1. SiH3I* dissociation to SiH2I* and H* on C54-phase TiSi2(131) with mixed Si/Ti termination (indexed with a < b < c): r2SCAN+rVV10//rev-vdW-DF2 (remark: not checked against measurements) reaction energy (each species adsorbed separately) -0.42 eV
2. Zn/Ti co-substituted GaN in the layered hexagonal phase, kept flat, with cation-site fractions of 4.17% and 4.17%, respectively, stress-free, Ga44Zn2Ti2N48 SQS supercell, one configuration: LDA (remark: not checked against measurements) energy relative to the wurtzite phase 430.1 meV per formula unit
3. Ir(2,4-pentanedionate)3 surface species on (111)-oriented iridium, acac: acetylacetonate: detailed balance with unit sticking on optB88-vdW//rev-vdW-DF2 (remark: the same calculation in rev-vdW-DF2 missed its lab check on binding energies) log10 of the desorption rate constant in s⁻¹ (200 °C) -1.2, log10 of the desorption rate constant in s⁻¹ (300 °C) 3.0, log10 of the desorption rate constant in s⁻¹ (400 °C) 5.9
4. an isolated pair of neutral Mg and Sb atoms, lowest electronic state found, relative to the separate atoms: scalar-relativistic Hartree-Fock (remark: not checked against measurements) interaction energy (1.2 Å apart) 48.51 eV, interaction energy (1.3 Å apart) 34.09 eV, interaction energy (1.4 Å apart) 24.59 eV, interaction energy (1.5 Å apart) 18.09 eV, interaction energy (1.6 Å apart) 13.32 eV, interaction energy (1.8 Å apart) 7.054 eV
5. gas-phase silylation Co(tmeda)Cl2 + SiH4 → Co(tmeda)(SiH3)Cl + HCl, tmeda: tetramethylethylenediamine: transition-state theory with Eckart tunneling on ωB97M-V//ωB97X-D3(BJ) (remark: not checked against measurements) log10 of the rate constant in cm³ molecule⁻¹ s⁻¹ (100 °C, high-pressure limit) -36.2, log10 of the rate constant in cm³ molecule⁻¹ s⁻¹ (200 °C, high-pressure limit) -31.3, log10 of the rate constant in cm³ molecule⁻¹ s⁻¹ (300 °C, high-pressure limit) -28.1, log10 of the rate constant in cm³ molecule⁻¹ s⁻¹ (400 °C, high-pressure limit) -25.8
6. gas-phase dissociative ionization e⁻ + Si(iBu)Cl3 → Si(iBu)Cl2 + Cl⁺ + 2 e⁻: B2GP-PLYP-D3(BJ)//ωB97X-D3(BJ) (remark: not checked against measurements) thermochemical threshold energy at 0 K 17.59 eV
7. the reaction cyclo[C(CH2)CCCCHCH]* → cyclo[C(CH)CCCCHCH]* + H* on Ru(10-15): harmonic transition-state theory on optB88-vdW//rev-vdW-DF2 (remark: the same calculation in rev-vdW-DF2 missed its lab check on barriers) log10 of the forward rate constant in s⁻¹ (200 °C) 6.1, log10 of the forward rate constant in s⁻¹ (300 °C) 7.3, log10 of the forward rate constant in s⁻¹ (400 °C) 8.2, log10 of the backward rate constant in s⁻¹ (300 °C, per site at unit coverages) 7.5
8. amorphous SiBCN with 8 at.% H (Si28B24N54C8H10 model), one CO2 molecule, most stable location in one simulation box, center-to-nearest-atom distance in undisturbed glass: 2.78 Å, shortest contact: O···H 2.20 Å: r2SCAN on r2SCAN+rVV10 geometries (remark: not checked against measurements; the glass is a bond-switching model; for the intact gas, which may also react with the glass) solution energy (from the free gas, negative if bound) -0.20 eV
9. polar orthorhombic (Pca21) HfO2 with Ce on 6.25% of the cation sites, (001) film at +2% biaxial strain, one quasi-random Hf30Ce2O64 cell: HSE06 on r2SCAN+rVV10 geometries (remark: not checked against measurements) calculated band gap (counting any defect levels) 3.87 eV
10. initially bare Cu(110), after adsorbing 2.8 N per nm², reaction 1/2 N2(g) → N(surface), 0.72 nm² cell: r2SCAN+rVV10 (remark: this method missed its lab check) mean reaction energy (from zero up to this coverage) 0.60 eV, mean reaction energy (from 1.4 per nm² up to this coverage) 0.44 eV
11. Sc(OH)(g) dissociating to Sc(g) and OH(g): CCSD(T)//ωB97X-D3(BJ) (remark: not checked against measurements) bond dissociation energy at 0 K 5.11 eV
12. clean AlN(10-10) surface, C atom (bonded to 3 H and Al; one of 2 alike) of intact adsorbed AlMe3, 1.08 nm⁻² coverage: r2SCAN ΔSCF on r2SCAN+rVV10 geometries (remark: its lab check passed, but had no case like this; at best metastable, as a reacted form is lower) core-level C 1s binding energy (from the vacuum level of the adsorbate-free surface, calibrated to one measured line) 287.91 eV